## Fe2CoPd3 (P4/mmm), (101) surface, 10.3 Å film
GGA-PBEsol results
surface energy per unit area: 2.24 J/m²

## Al2InN3(010) (Cc, #9), 4.9 Å film
PET-OMat-S (machine-learned potential) results
surface energy per unit area: 1.84 J/m²

## InAl2As3 (Cmc21), (100) surface, 12.3 Å film
SCAN+rVV10 results
remark: doubtful: it includes the strain energy of another functional's geometry
surface energy per unit area: 0.84 J/m²

## Ti2V2W3(10-11) (R-3m, #166), 11.2 Å film
PET-OMat-S (machine-learned potential) results
surface energy per unit area: 2.50 J/m²